Calculated properties

[MACE-MPA-0 (machine-learned potential)] Ga2AlP3 (gallium aluminum phosphide) [I-4m2], +1% uniaxial strain along [100]: energy relative to the unstrained cell = 0.732 meV/atom, uniaxial stress, positive in tension = 1.124 GPa
[CHGNet 0.3.0 (machine-learned potential)] Sc2O3 (scandium oxide) [R-3c], +1% uniaxial strain along [0001]: energy relative to the unstrained cell = 0.489 meV/atom, uniaxial stress, positive in tension = 1.317 GPa
[GFN1-xTB (tight binding)] Mo1 S1 Se1 [P3m1], -1.5% biaxial strain in the (0001) plane (remark: doubtful: it relaxed to a cell whose proportions differ from the given one's by over 8%): energy relative to the unstrained cell = 4.630 meV/atom, mean in-plane stress, positive in tension = -2.644 GPa
[EAM (force field)] Co-Ni-Al compound CoNiAl3 [R3m], -2% biaxial strain in the (0001) plane: energy relative to the unstrained cell = 12.19 meV/atom, mean in-plane stress, positive in tension = -7.681 GPa